Computed values

Al2Ti (Cmmm), antisite disorder, long-range order parameter S = -0.01 (S = 1 fully ordered, S = 0 fully random), ferromagnetic starting moments / PBEsol (remark: relaxed without spin) / d_min(Ti–Ti): 2.66 Å / d_min(Ti–Al): 2.67 Å / d_min(Al–Al): 2.68 Å